DFT results

According to r²SCAN, HfSn$_{2}$O$_{4}$ (space group P4$_{2}$/mbc, #135) has a bulk elastic modulus of 64 GPa.

At the r2SCAN+rVV10 level, PrC12Br2 (space group C2/m) shows a bulk elastic modulus of 93 GPa.

At the r2SCAN+U level, Ca$_{8}$Mg$_{5}$Fe$_{2}$Si$_{16}$O$_{48}$ (space group C2, #5) shows a bulk elastic modulus of 111 GPa.

According to r²SCAN, ordered MnGe$_{0.25}$Si$_{0.75}$ (space group R3, #146) has a bulk elastic modulus of 168 GPa.